Calculated properties

Compound, Space group, Method, Formation enthalpy [eV atom⁻¹], measured
monoclinic Cu2Au4O3, C2, r2SCAN, -0.36, -
trigonal Li4InO2, P-3m1, r2SCAN, -1.69, -
triclinic Ga3AlO6, P-1, r2SCAN, -2.39, -
trigonal YHfRuO6, P-31c, PBEsol, -2.53, -
monoclinic CrVF5, C2/c, r²SCAN+U, -2.97, -
triclinic NbS4, P-1, r²SCAN+rVV10, -0.73, -
trigonal In5Ge3, P3m1, r2SCAN, 0.01, -
Ba2Fe3PdAs4, Ibam, r2SCAN, -0.73, -
AgAsSe3, P21/c, r²SCAN+rVV10, -0.09, -
Ni2Al2O5, Pmma, r²SCAN+U, -2.42, -
Cd2Sb2O7, Imma, r2SCAN, -1.53, -
cubic TaCo6Zn, Fm-3m, r2SCAN, 0.07, -
AgMg2(PO4)2, P21/c, r2SCAN, -2.35, -
Nb4Si, P42/mmc, r2SCAN, -0.33, -
hexagonal Ga5Ge3, P6/mmm, r2SCAN, 0.21, -
triclinic LaGa3O3, P-1, r2SCAN, -2.05, -
hexagonal La3Ag3Al2, P-62m, r2SCAN, -0.29, -
FeB-type HfB, Pnma, r2SCAN, -0.79, HfB (phase not stated): formation enthalpy = -47 kcal/mol (298 K)
wurtzite CoO, -, r²SCAN+U, -1.23, CoO (Fm-3m): formation enthalpy = -239.7 kJ/mol (298 K)
tetragonal Ag2HgZnF4, I-42m, r2SCAN, -1.44, -
triclinic Au3IrOF4, P-1, r2SCAN, -0.94, -
Sc3RhC4, Immm, r2SCAN, -0.61, -
orthorhombic Ca3O2, Fddd, r2SCAN, -2.44, -
cubic InGe14Sb, F-43m, r2SCAN, 0.06, -
monoclinic InGa3N4, Cm, r2SCAN, -0.49, -
hexagonal CoIrO3, P6_3/mmc, r²SCAN+U, -0.92, -
NiAl2GeO6, R3, r²SCAN+U, -2.49, -
trigonal W2CuSn, P3m1, r2SCAN, 0.08, -
orthorhombic Sr3AuPO2, Pmma, r2SCAN, -1.96, -
monoclinic NiMoO3, P2_1/m, r²SCAN+U, -1.68, -
hexagonal Ba3Sc4O9, P6_3/m, r2SCAN, -3.47, -
monoclinic Ba3RhAs3, C2/m, r2SCAN, -1.04, -